We ran HSE06 on r2SCAN geometries on a Ga atom (bonded to 4 O; 3.45 Å from the defect) at an O vacancy holding one H (charge +1; as H on metal; the missing O was bonded to 1 Ga and 2 Zn; nearest metals Ga at 1.7 Å, Zn at 1.8 Å, Zn at 2.4 Å, Zn at 3.3 Å and Zn at 3.4 Å) in amorphous InGaZnO4 of low density (5.53 g/cm³) (remark: such values missed their lab check; a learned potential made the glass) and found that its ⁷¹Ga quadrupolar coupling constant C_Q is 20.0 MHz.